First-principles data

When Al3IrRh2Ru3Ti3 [Imm2] is calculated with LAK (remark: doubtful: it includes the strain energy of another functional's geometry), the mixing energy relative to TiRuRhAl and TiRuIrAl in the F-43m structure is 0.740 meV per atom.
We ran optB88-vdW on Al3Ir2RhRu3Ti3 [Imm2] (remark: doubtful: it includes the strain energy of another functional's geometry) and found that its mixing energy relative to TiRuRhAl and TiRuIrAl in the F-43m structure is 0.486 meV per atom.